We ran r2SCAN on hexagonal ZrPtAl (P-62m) and found that its formation energy is -1.15 eV per atom. We ran r2SCAN on monoclinic In3Mo15S19 (P2_1/m) (remark: the magnetic order is undecided) and found that its magnetic moment is 0.01 μB per atom. When InSbO3 (R-3) is calculated with DD-r²SCANH with spin-orbit coupling, the excess of the least direct gap over the band gap by DD-r2SCANH is 0.00 eV. We ran r2SCAN on CaSn2O3 (Pnma) and found that its formation energy is -1.95 eV per atom. We ran r2SCAN on the (100) surface plane of tetragonal BeZnSi2As4 (I-4) and found that its surface energy is 0.90 J/m². We ran HSE06 on orthorhombic Bi2TeS5 (Cmcm) and found that its theoretical least direct gap is 0.78 eV and its theoretical band gap with spin-orbit coupling is 0.61 eV. When Li2HfN2 (P-3m1) is calculated with r²SCANh, the theoretical least direct gap is 3.83 eV, the theoretical band gap with spin-orbit coupling is 2.90 eV, the density is 7.43 g/cm³ and the energy above competing phases is -115 meV/atom. We ran HSE06 on LaBi3Te6 (P21/m) and found that its volume is 36.2 Å³ per atom. When monoclinic WAs2 (C2/m) is calculated with r2SCAN, the magnetic moment is 0.00 μB per atom. When triclinic Co7Ge8WTe8 (P1) is calculated with HSE06, the theoretical band gap is 0.09 eV. When trigonal Al3Ti9N6H (P-31m) (treated as non-magnetic) is calculated with r2SCAN, the formation energy is -1.43 eV per atom. We ran r2SCAN on zinc-blende ZnS (F-43m) and found that its surface energy of the lowest termination of (001) is 0.796 J/m². We ran r2SCAN on tetragonal LiBeP (P4/nmm) and found that its bulk modulus is 64 GPa. We ran r2SCAN on the (01-15) surface of Sc2Ni3Ir (R-3m) (no spin) and found that its surface energy is 2.12 J/m². We ran r²SCANh on tetragonal Tb2PbTe (I4_1/amd) (remark: 4f moments left out) and found that its magnetic moment is 0.00 μB per atom. We ran rev-vdW-DF2 on monoclinic Sb8O(NO3)(PO4)7 (Cm) and found that its magnetic moment is 0.00 μB per atom. We ran B3LYP on rhombohedral LaBiO3 (R3c) and found that its theoretical band gap is 4.93 eV. When pyrochlore La2Ti2O7 is calculated with a search for hops corrected in HSE06 (with a learned potential, which alone relaxed some or all structures), the migration barrier for interstitial Cu along the easiest path, by HSE06 is 1.465 eV. We ran r2SCAN on the (0001) surface plane of trigonal Ba8Pt7ZrTe8O48 (P312) and found that its surface energy is 0.87 J/m². When Pd7Te (Fm-3m) is calculated with PBEsol, the density is 11.85 g/cm³, the energy above competing phases is 29 meV/atom and the states at Fermi level is 1.29 per eV per atom. When tetragonal Cd2SnGeAs4 (I-4) (start: HSE06) is calculated with G0W0@HSE06, the least direct gap by G0W0 from HSE06 is 0.46 eV and the excess of the least direct gap over the band gap by G0W0 from HSE06 is 0.00 eV. We ran r²SCAN+rVV10 on monoclinic MgBi2 (C2/m) and found that its volume is 28.6 Å³ per atom. We ran r2SCAN on the (20-1) surface plane of monoclinic Sc2FeSi2 (C2/m) and found that its work function is 3.12 eV. When ZnBeO2 (Pna21) is calculated with r2SCAN, the formation energy is -2.28 eV per atom. When the (111) surface plane of orthorhombic ErBiO3 (Ibca) is calculated with r²SCAN+rVV10 (remark: 4f levels left out), the ionization energy is 4.88 eV. When the (110) surface of MgPdTe (F-43m) is calculated with r2SCAN, the adsorption energy of H by r2SCAN is -0.07 eV, the adsorption energy of OH by r2SCAN is -1.04 eV and the adsorption energy of H less that of OH by r2SCAN is 0.97 eV. We ran r²SCAN+rVV10 on Bi2Ga4O9 (Pbam) and found that its formation energy is -1.90 eV per atom. When the (221) surface plane of orthorhombic CaLaGa3O7 (Cmm2) is calculated with learned potential, on a structure that it relaxed and DFT didn't, the adsorption energy of F by a learned potential, on a structure that it relaxed and DFT didn't is -0.12 eV. We ran r²SCAN+rVV10 on monoclinic C6H12O8·H2O (C2/c) and found that its magnetic moment is 0.00 μB per atom. We ran r2SCAN on tetragonal Nb4MoC4 (I4/m) and found that its magnetic moment is 0.00 μB per atom. We ran r2SCAN on the (011) surface plane of orthorhombic Au2SiO3 (P2_12_12_1) and found that its ionization energy is 6.52 eV. When Hg8Cd3RuTe12 (P1) is calculated with r²SCAN+rVV10, the shear modulus is 11 GPa and the Young's modulus is 31 GPa.